Simulation summary

[HSEsol] K2V4O10(TeO3) (P1): computed least direct gap = 3.98 eV, density = 2.83 g/cm³, energy above competing phases = 46 meV/atom
[HSE06] Tl2TaNbO6 (Imma): formation energy = -2.23 eV/atom
[r2SCANh] GeWO4 (Pna21): volume = 13.1 Å³/atom
[r2SCANh, of the electrons alone, at long wavelengths] NdPaO4 (R-3m): birefringence = 0.020, refractive index = 2.158